The reaction GeH4(g) → GeH3* + H* (dissociative adsorption) at the two atoms of one dimer (bare Si and bare Si) on 2×1-reconstructed clean Si(001) surface at +3.0% biaxial in-plane strain (2.51 nm² cell) was studied in rev-vdW-DF2//r2SCAN+rVV10 (remark: not checked against measurements), where its binding energy before reaction (negative if bound) equals -0.43 eV and its energy change on going from the separated reactants to the product equals -2.19 eV.